DFT results

LiLa2FeO6 [R-3], Si substituting for Li, 1 in 4 by SCAN+rVV10 (remark: not the ground state) -> cell spin magnetic moment 15 Bohr magnetons, largest local magnetic moment (spin contribution) 3.261 Bohr magnetons
lutetium orthoaluminate [Imma, no. 74], Cd_{Al}, substitution level 1/8 by r2SCAN+D3(BJ)-ATM -> cell spin magnetic moment 1 Bohr magnetons, largest local magnetic moment (spin contribution) 0.144 Bohr magnetons
TiCa4N4 [P-1, no. 2], Ta_{Ti}, substitution level 1/4 by optB88-vdW (remark: doubtful) -> cell spin magnetic moment 0.039 Bohr magnetons, largest local magnetic moment (spin contribution) 0.006 Bohr magnetons
clinopyroxene MnCaSi2O6, vanadium dopant on a silicon site, substitution level 1/8 by PBEsol (remark: not the ground state) -> cell spin magnetic moment 21 Bohr magnetons, largest local magnetic moment (spin contribution) 4.240 Bohr magnetons
BaOsCoO6 [P312], neutral F interstitial, 27-atom cell by vdW-DF2 -> cell spin magnetic moment 1.998 Bohr magnetons, largest local magnetic moment (spin contribution) 0.572 Bohr magnetons
zircon lutetium vanadate, Te_{V}, substitution level 1/8 by PBEsol -> cell spin magnetic moment 1 Bohr magnetons, largest local magnetic moment (spin contribution) 0.156 Bohr magnetons
Zn7CdS6Se2 [Cm, no. 8], As_{S} (site 1 of 6), substitution level 1/12 by LDA (remark: doubtful) -> cell spin magnetic moment 0.333 Bohr magnetons, largest local magnetic moment (spin contribution) 0.147 Bohr magnetons
Cd6S2Se3Te [Cm, no. 8], Bi_{Se} (site 2 of 3), substitution level 1/9 by r2SCAN -> cell spin magnetic moment 1 Bohr magnetons, largest local magnetic moment (spin contribution) 0.224 Bohr magnetons
CsK2Br3 [P-3m1], neutral Br vacancy (next to 3 Cs and 3 K), 24-atom cell by r2SCAN -> cell spin magnetic moment 1 Bohr magnetons, largest local magnetic moment (spin contribution) 0.029 Bohr magnetons
Ba4Hf3TiO12 [Amm2], neutral Hf-on-Ba antisite (site 1 of 2), 40-atom cell by r2SCAN -> cell spin magnetic moment 2 Bohr magnetons, largest local magnetic moment (spin contribution) 0.605 Bohr magnetons
ferrosoferric oxide [Amm2, no. 38], Ni_{Fe} (site 1 of 2), substitution level 1/18 by HSE06 -> cell spin magnetic moment 2 Bohr magnetons
Cr4BiSe8 [R-3m], Al substituting for Cr (site 1 of 2), 1 in 8 by HSE06 -> cell spin magnetic moment 19.46 Bohr magnetons, largest local magnetic moment (spin contribution) 3.143 Bohr magnetons